Calculated properties

At the r2SCAN+rVV10//rev-vdW-DF2 level, the surface reaction *BF → *B + *F on the Mo(110) surface already carrying 23.2 boron atoms per nm² (slab cell with a surface area of 1.12 nm²) (remark: the same calculation in rev-vdW-DF2 missed its lab check on clean surfaces' barriers; the barrier may be too high, as the path starts above the reactants' lowest state) shows an activation energy from the adsorbed reactant of 1.56 eV, a transition-state energy relative to the separately adsorbed products of 1.72 eV and a transition-state destabilisation relative to the clean surface, both energies referenced to the gas (positive = less stable) of -0.27 eV.